Computed values

r²SCAN+U gives Mn2 Ni1 O6 Ti1 (R-3, No. 148) a Gibbs free energy of OH adsorption of 0.82 eV, an overpotential for the oxygen evolution reaction (OER) of 0.53 V and a reaction free energy of the OH* → O* step of 1.76 eV.